Simulation summary

crystal	method	remark	result
largely disordered AlTl/a-ZrO2 stack, with 7 interfacial O atoms per nm²	r2SCAN with HSE06 band edges	a learned potential made the glass; doubtful	p-type Schottky barrier height 4.044 eV
amorphous Zn0.9Ta0.1O1.15 on 4H-SiC	r2SCAN with hybrid band edges	a learned potential made the glass	ΔE_v (barrier for holes) 1.652 eV
crystalline Ti3ZrC4/a-HfO2 stack, with 4.5 interfacial O atoms per nm²	r2SCAN with HSE06 band edges	a learned potential made the glass; doubtful	p-type Schottky barrier height 4.281 eV
BaNi on amorphous Al2O3	r2SCAN with HSE06 band edges	a learned potential made the glass; doubtful	p-type Schottky barrier height 5.053 eV
amorphous Ti0.9Hf0.1O2 on GaN	r2SCAN with hybrid band edges	a learned potential made the glass	ΔE_v (barrier for holes) 0.854 eV
crystalline Cr/a-ZrO2 stack	r2SCAN with HSE06 band edges	a learned potential made the glass; doubtful	p-type Schottky barrier height 3.816 eV
R32 Ni3S2(01-12) on R-3m Bi2Se3(0001)	r2SCAN+rVV10 with HSE06 band edges	this method failed a lab check: a barrier's change between two metals on one substrate	p-type Schottky barrier height 1.00 eV
crystalline W3Nb/a-ZrO2 stack, with 7 interfacial O atoms per nm²	r2SCAN with HSE06 band edges	a learned potential made the glass; doubtful	p-type Schottky barrier height 3.49 eV